* gas-phase oxygen atom transfer (OAT) reaction of Co(CH$_2$CHCH$_2$)(CO)$_2$ with N$_2$O forming CoO(CH$_2$CHCH$_2$)(CO)$_2$ and N$_2$: transition-state theory with Eckart tunneling on ωB97M-V//ωB97X-D3(BJ) (remark: this method missed its lab check on rates; needs a change of spin, so may be far slower; another path, which needs no crossing of spins, may set the rate; a far lower saddle may exist) common logarithm of the limiting high-pressure second-order rate constant in cm³/(molecule·s) at 100 °C via the triplet pathway -25.2, common logarithm of the limiting high-pressure second-order rate constant in cm³/(molecule·s) at 200 °C via the triplet pathway -22.5, common logarithm of the limiting high-pressure second-order rate constant in cm³/(molecule·s) at 300 °C via the triplet pathway -20.7, common logarithm of the limiting high-pressure second-order rate constant in cm³/(molecule·s) at 400 °C via the triplet pathway -19.4
* amorphous indium-gallium oxide (1:1 In:Ga), In atom (bonded to 4 O at 2.04 to 2.11 Å), quenched structure 7, no defects: r2SCAN meta-GGA (remark: such values missed their lab check, which had only other elements; a learned potential made the glass) ¹¹⁵In C_Q -322 MHz, η (EFG) 0.46
* α-cristobalite SiO$_2$(101) slab terminated by 2.4 Me3SiO and 2.4 OH groups per nm² of surface, N atom (in a molecule with no bond to the surface; bonded to C and N; accepting an H bond from O) of intact adsorbed 1,2,4-triazole, at a coverage of 0.61/nm²: r2SCAN ΔSCF on r2SCAN+rVV10 geometries (remark: its lab check passed, but had no case like this; one of several forms of this termination) E$_B$(N 1s) (adsorbate-free surface E$_{vac}$ = 0, calibrated to one experimental line) 404.90 eV
* aqueous cleavage of the Si-O bond of SiF-O at a bridgehead of the cage Si(OSiH2O)3SiH (a cluster model of SiO2) by HF2⁻, 3 added explicit waters, c(etchant) = 1 mol/L, along the associative path: ωB97M-V/SMD//B3LYP-D4 (remark: this method missed its lab check; the change with temperature is unreliable) activation free energy at 80 °C (largest rise from the reactants or any earlier minimum) 52.5 kJ/mol, log10 of the per-bond transition state theory rate in s⁻¹ at 80 °C in 1 M etchant 5.1
* F diffusion along the Cu(111)/N-terminated TiN(111) coincidence interface, near-coincidence 4:3 cell, rotated through 30°, TiN layer under -2.4% and -2.4% in-plane strain: r2SCAN meta-GGA (remark: this method missed its lab check; an idealized interface; some host atoms leave their sites in the lowest form) solute segregation energy from the preferred site in bulk copper (negative for binding) -0.87 eV
* γ-InSe:Cd (R3m) with 6.25% of In replaced by Cd (1.1 × 10^21 cm^-3), bulk van der Waals crystal, ordered neutral dopants on the site next to 3 Se and 1 In in the layer's lower half along z, lattice fixed at undoped-host r2SCAN+rVV10 values, 3m site, without spin-orbit coupling: TASK on r2SCAN+rVV10 geometries (remark: not checked against measurements; another form is close in energy, and other methods may prefer it) magnetic moment per impurity atom 0.39 μ_B, magnetic moment of the cadmium atom 0.02 μ_B, spin magnetic moment on the atoms coordinating Cd 0.11 μ_B
* subsurface interstitial B under the Nb(110) surface, 1.6 B atoms/nm², most stable site up to 2.15 Å deep: rev-vdW-DF2 signed vertical distance of B above the clean slab's top atoms -0.87 Å, minimum B–Nb interatomic distance 2.10 Å, net Bader charge of B -1.34 e
* GaP (110) surface, no adsorbates, etch step (*P)2(*PH)GaBr → the surface without it + GaBr(g) (GaBr leaving; once the site has reacted with 1 HBr), A = 1.25 nm² per surface cell: r2SCAN+rVV10 (remark: not checked against measurements; a spin crossing wasn't calculated; it's only for a move to another site; the saddle may be that of another motion) overall barrier including desorption (largest rise from any state to a later one) 3.33 eV
* amorphous GeS2, reaction Ge-S + NH3 → Ge-NH2 + H-S of one molecule with one Ge-S bond, at one 2.23 Å bond picked as typical, with the attacked Ge bonded to 4 S, and the leaving S to 2 Ge at an angle of 109° to the bond, with the molecule beside it, before it reacts: r2SCAN+rVV10 (remark: a learned potential made the glass) Ge···S separation of the attacked centre and the leaving atom 2.38 Å, Ge(attacked)–N(molecule) distance 2.05 Å, distance of the transferred hydrogen atom from the molecule's nitrogen atom 1.02 Å, d(S_leaving–H_transferred) 2.61 Å
* amorphous Ga$_2$O$_3$ (a-Ga$_2$O$_3$), O atom (neighbours Ga at 1.80 Å (which has 3 O), Ga at 1.83 Å (4 O), Ga at 2.17 Å (5 O); 2.6 Å from the defect) at an O vacancy holding two H (charge 0; as two H on metals; the missing O was bonded to 3 Ga; nearest metals Ga at 1.8 Å, Ga at 1.9 Å, Ga at 2.0 Å, Ga at 2.8 Å and Ga at 3.2 Å): r2SCAN meta-GGA (remark: such values missed their lab check; a learned potential made the glass) nuclear quadrupole coupling constant C_Q of ¹⁷O 5.81 MHz, η (EFG) 0.27
* Si-N cleavage reaction in silicon nitride wet etching by aqueous HF$_2$⁻ (model cluster SiF$_3$-NHSiH$_3$), 4 added explicit waters, c(etchant) = 1 mol/L, along the associative path: PBE0-D3(BJ)/SMD//B3LYP-D4 (remark: this method missed its lab check) ΔG of the reactant complex vs. separated reactants (25 °C) 23.3 kJ/mol, ΔG for forming the first intermediate, an adduct, from the separate reactants at 25 °C -18.6 kJ/mol, free energy of intermediate 2 (an adduct) with respect to the isolated reactants at 25 °C -3.7 kJ/mol, Gibbs free energy of the third intermediate (adduct) relative to the separated reactants at 25 °C -48.1 kJ/mol, free-energy change at 25 °C on going from the separated reactants to the fourth transition state (in which Si–N breaks and H is transferred) -20.2 kJ/mol, Gibbs free energy change from the separated reactants to the product complex at 25 °C -59.1 kJ/mol
* F-covered Pd(111) (1.0 F atoms per nm² on the terrace), etch step *Pd + *F → PdF(g) (the Pd is an adatom, and takes F from the terrace), A = 1.05 nm² per surface cell: rev-vdW-DF2//r2SCAN+rVV10 (remark: not checked against measurements; its electronic state is in doubt) reaction energy to the adsorbed products, before desorption -0.21 eV
* clean amorphous Al$_2$O$_3$ surface, etch step *AlF2 + HF(g) → *AlF2-F + H (on 1 O), where F is shared with Al (HF splitting its H-F bond; once the site has reacted with 2 HF), at a site with one Al that starts bonded to F at 1.67, F at 1.75, O at 1.87, O at 1.89 and O at 1.94 Å, 1.11 nm² cell: HSE06-D3(BJ)//r2SCAN+rVV10 (remark: not checked against measurements; a barrierless path may exist; a higher saddle may lie on the way; one patch of a glass that a learned potential made; other bonds change too; the molecule first splits at other atoms; the product isn't quite the equation's; the saddle covers only a later part of the step; the saddle covers only part of the step) backward activation energy E$_a$,b 0.18 eV
* gaseous Sc(CH3C(O)O)Br2: ωB97X-D3(BJ) μ 4.71 D
* molybdenum disilicide (I4/mmm), Mn diffusing interstitially: r2SCAN meta-GGA (remark: not checked against measurements; may not be converged with the cell's size; a lower path may be missing) transition-state solution energy of Mn, highest saddle, vs. elemental bulk Mn 6.69 eV
* interstitial H in amorphous In-Ga-Zn oxide (In:Ga:Zn = 5:1:6), 162-atom sample no. 2, Fermi level at the conduction band minimum, against ½H2: HISS (remark: a learned potential made the glass; the activation energy is too high, to judge by measurements) E$_f$ + E$_m$ (lowest formation energy, long-range migration barrier), q = +1 0.22 eV
* isolated TiO$_2$(101) slab of 6 cation layers cleaved from bulk anatase (I41/amd), 2×1 cell, bare, 1 Zr_Ti per 39 Å² cell, dopants in the middle layers: LDA on r2SCAN+rVV10 geometries (remark: not checked against measurements) solution energy (taking up monoclinic ZrO2 and giving off rutile TiO2) 0.583 eV per Zr, doping-induced change in vacuum-level offset (absolute value) 0.07 eV
* aqueous-phase HF plus H$_3$O⁺ step cleaving the Ge-Ge bond of Ge(GeH$_3$)$_3$-GeH$_3$ (cluster representation of germanium), +3 explicit H2O, [etchant] = 1 mol/L, preassociated, dissociative: ωB97M-V/C-PCM//B3LYP-D4 (remark: this method missed its lab check; the change with temperature is unreliable; ωB97M-V's barriers for Ge and SiGe are far above those from measured etch rates) log10(k$_{Eyring}$/s⁻¹) per bond at 80 °C with 1 mol/L pre-associated etchant -19.0
* clean β-Si$_3$N$_4$(0001) surface, N atom (bonded to C and Ta) of intact adsorbed Ta(NtBu)(NEt2)3, at a coverage of 0.67/nm²: HSE06 ΔSCF on r2SCAN+rVV10 geometries (remark: its lab check passed, but had no case like this; the surface is metastable, as it has a lower form) E$_B$(N 1s) (adsorbate-free surface E$_{vac}$ = 0, calibrated to one experimental line) 403.12 eV, N 1s BE shift from the substrate signal 0.46 eV
* clean (110) surface of tungsten, band of the rock of CH3 bonded to C (4 modes per cell) at the reacting site after the step Ru(dmbd)(CO)3 → Ru(dmbd)(CO)2* + CO* (dmbd = 2,3-dimethylbutadiene), A$_{cell}$ = 1.1 nm²: rev-vdW-DF2 (remark: not checked against measurements; the product may have lower forms) IR intensity per cell with the field normal to the surface 13 km/mol
* bare Mo(110), Br atom (bonded to 3 Mo of the surface) of adsorbed atomic Br, coverage 0.89 per nm²: r2SCAN ΔSCF on r2SCAN+rVV10 geometries (remark: not checked against measurements) Br 3d5/2 binding energy shift relative to Br bonded to H in gas-phase HBr (work function of the adsorbate-free surface added) -3.05 eV, Br 3d5/2 BE shift, initial-state part (adsorbate-free surface WF added, reference: Br bonded to H in gas-phase HBr) 0.91 eV, electronic relaxation part of the work-function-corrected bromine 3d5/2 XPS shift vs. Br attached to H in HBr vapour (Φ of the adsorbate-free surface added) -3.96 eV
* amorphous 1:1:2 indium-gallium-zinc oxide, O atom (of those within 4 Å) whose 1s level changes most at an O vacancy (charge +2): r2SCAN with a full core hole (remark: such values missed their lab check; a learned potential made the glass; some sites aren't minima in HSE06; most sites include a lasting rearrangement of the glass) mean O K-edge absorption threshold energy over the 3 sites coordinated to 2 In and 2 Zn (defined at 0.25 Mb, 1 eV broadening, energy axis calibrated on the measured ZnO peak) 531.68 eV, onset energy E$_{onset}$ of the O K absorption edge at 0.25 Mb (average of the 3 sites with a first coordination shell of 1 In, 1 Ga and 1 Zn, 1 eV broadening, calibrated against the measured ZnO peak) 531.48 eV, onset energy E$_{onset}$ of the O K absorption edge at 0.25 Mb (average of the 5 sites with a first coordination shell of 1 In, 1 Ga and 2 Zn, 1 eV broadening, calibrated against the measured ZnO peak) 531.97 eV, site-averaged O K-edge XANES centroid (35 sites, range 528–548 eV, broadening 1 eV, aligned to the experimental ZnO peak) 538.49 eV, centre of gravity of the oxygen K-edge X-ray absorption from 528 to 548 eV, with 1 eV broadening and the energy scale set by the measured ZnO peak, smallest of 35 site values 538.04 eV, spectral centre of mass of the O K-edge absorption (528 to 548 eV, 1 eV smearing, calibrated using the measured peak of ZnO, maximum among 35 sites) 538.99 eV
* SiMe3Cl adsorbed on bare TaC(100), coverage 0.78 per nm², reacted: split into SiC3H9 (on C and Ta) and Cl (on Ta), 1 Si-Cl bond opened: vdW-DF2 (remark: the same calculation in r2SCAN+rVV10 missed its lab check; other products may be lower) reactive adsorption energy relative to the gas-phase molecule (negative = exothermic) -0.78 eV
* rhodium (Fm$\bar{3}$m), brittle cleavage along a (111) sheet of Au solutes occupying Rh lattice sites, Au coverage 4.0 atoms nm⁻² or 1 per 4 primitive 1×1 cells, no net cell charge, cleavage through a 2.19 Å interlayer gap: r2SCAN meta-GGA (remark: r2SCAN probably overstates the clean faces' magnetism) decohesion energy without relaxation at a separation of 0.25 Å beyond the equilibrium interplanar spacing 0.391 J m⁻², decohesion energy without relaxation at a separation of 0.45 Å beyond the equilibrium interplanar spacing 0.965 J m⁻², decohesion energy without relaxation at a separation of 0.65 Å beyond the equilibrium interplanar spacing 1.551 J m⁻², decohesion energy without relaxation at a separation of 0.9 Å beyond the equilibrium interplanar spacing 2.186 J m⁻², decohesion energy without relaxation at a separation of 1.4 Å beyond the equilibrium interplanar spacing 3.061 J m⁻², decohesion energy without relaxation at a separation of 2.2 Å beyond the equilibrium interplanar spacing 3.678 J m⁻²
* interstitial oxygen near the 4H-SiC(11$\bar{2}$0)/SiO$_2$ interface, depth 1.7 Å in amorphous SiO$_2$ measured from interface 1, bonds to 1 O and 1 Si in the 0 charge state and to 2 Si in the -2 state: HISS (remark: one site in one model; its rebonding leaves an atom further out short of a bond; its depth differs with its charge; the same calculation in HSE06 missed its lab check) ε(0/-1) − E$_{VBM}$, 4H-SiC 0.74 eV, ε(-1/-2) − E$_{VBM}$, 4H-SiC 2.29 eV
* bare Ru(0001), band of the symmetric C-H stretch of CH3 bonded to Al (one mode per cell) at the reacting site after the step AlMe3 → AlMe2* + Me*, 1.0 nm² cell: rev-vdW-DF2 (remark: not checked against measurements; the product may have lower forms) IR intensity per cell with the field normal to the surface 5.7 km/mol
* SrF2(111), reaction Sr* + 2 F* + HNMe2(g) → Sr vacancy + SrF(NMe2)(g) + HF(g) at a top Sr atom (originally bonded to 7 F), 1.29 nm² cell: HSE06-D3(BJ)//r2SCAN+rVV10 (remark: r2SCAN+rVV10 missed its lab check on which materials etch) overall reaction energy, normalized per atom removed 8.28 eV
* bare TiN(100), surface Ti atom (bonded to 5 N, and to Cl of the adsorbate; level with the adsorbate-free surface's top heavy atom; one of 2 alike) beside intact adsorbed SOCl2, coverage 0.86 per nm²: r2SCAN on r2SCAN+rVV10 geometries (remark: partly dissociated, with a bond stretched by over 18%; at best metastable, as a reacted form is lower) ground-state partial charge on Ti from Bader analysis 1.89 e, Q$_{Bader}$ of Ti (final state, incl. core-hole charge) 1.51 e
* HCHO adsorbed on Ir(100): RPBE//rev-vdW-DF2 (remark: the same calculation in rev-vdW-DF2 missed its lab check on binding energies) adsorption Gibbs free energy ΔG$_{ads}$(T, p) at T = 200 °C and p = 10 Pa, harmonic approximation 0.65 eV, adsorption Gibbs free energy ΔG$_{ads}$(T, p) at T = 300 °C and p = 10 Pa, harmonic approximation 0.92 eV, adsorption Gibbs free energy ΔG$_{ads}$(T, p) at T = 400 °C and p = 10 Pa, harmonic approximation 1.18 eV
* Ga vacancy near the interface of amorphous Al$_2$O$_3$ on amorphous InGaZnO$_4$, distance from interface 1 into the amorphous InGaZnO$_4$: 2.2 Å: TASK (remark: one site in one model; a metastable level in HSE06; an unsure charge correction; the same calculation in HSE06 missed its lab check) E$_t$ − E$_v$ (-1/-2), a-InGaZnO$_4$ 1.10 eV
* cubic yttrium oxide (Ia$\bar{3}$), Bi$_{Y}$ center, 6-coordinate Y site, mean Y–O bond length 2.28 Å, spin-only moments 0 μB (charge 0) and 1 μB (charge -1): HISS (remark: one charge is never the lowest (negative U); this method missed its lab check) (0/-) charge transition level above the VBM 5.40 eV, (0/-) charge transition level below the CBM 1.03 eV
* the reaction SiH4* → SiH3* + H* on Si-terminated Mo3Si(110) precovered with 8.9 Si per nm², 1.35 nm² cell: optB88-vdW//rev-vdW-DF2 (remark: the same calculation in rev-vdW-DF2 missed its lab check on clean surfaces' barriers; it binds differently on the clean surface) ΔE$_a$,app (covered − clean), with gas-phase reference states 1.31 eV